A magnesium dopant on an aluminum site (Mg_Al) in alpha-alumina (charge +1, spin 1, about C1 symmetry, nucleus: O with 3 Al at 1.87 to 2.05 Å and 1 Mg at 2.36 Å, with the most spin) was studied in r2SCAN on HSE06 geometries (remark: in a test radical the isotropic part was over 25% off the all-electron value), where its isotropic hyperfine parameter a for ¹⁷O equals -40.0 MHz and its ¹⁷O anisotropic HFCC A_aniso (A∥ = A_iso + 2A_aniso) equals -47.7 MHz. Within HSE06, C on O's site in beta-Ga2O3 in C2/m (charge +1, spin 1/2, on the O site with 3 Ga at a mean 1.87 Å, about Cs symmetry, nucleus: O with 3 Ga at 1.84 to 1.96 Å, 3.2 Å from the atom with the most spin, mean of 2 alike) (remark: this charge is never the stable one) is found to have an isotropic hyperfine parameter a for ¹⁷O of -5.00 MHz, a ¹⁷O anisotropic HFCC A_aniso (A∥ = A_iso + 2A_aniso) of -4.68 MHz, a ¹⁷O C_Q of 5.35 MHz, an electric field gradient asymmetry parameter of 0.30, a Voronoi spin population of the atom of 0.025 electrons and a spin-up minus spin-down s occupation in the atom's PAW sphere of 0.001 electrons. Within PBEsol on HSE06 geometries, a silver dopant on a silicon site (Ag_Si) in alpha-quartz silica in P3_221 (charge -2, spin 1/2, about C2 symmetry, nucleus: O with 2 Si at 1.62 to 1.65 Å, 4.43 Å from the atom with the most spin, mean of 2 alike) is found to have an isotropic hyperfine parameter a for ¹⁷O of -1.57 MHz, a ¹⁷O anisotropic HFCC A_aniso (A∥ = A_iso + 2A_aniso) of -2.17 MHz, a ¹⁷O C_Q of -4.49 MHz and a Voronoi spin population of the atom of 0.012 electrons. Within r2SCAN on HSE06 geometries, a nitrogen interstitial defect (N_i) in monoclinic zirconia (charge +2, spin 1/2, about C1 symmetry, nucleus: O with 4 Zr at 2.10 to 2.27 Å, 2.46 Å from the atom with the most spin) (remark: in a test radical the isotropic part was over 25% off the all-electron value) is found to have an isotropic hyperfine parameter a for ¹⁷O of -13.4 MHz and a ¹⁷O anisotropic HFCC A_aniso (A∥ = A_iso + 2A_aniso) of -3.67 MHz.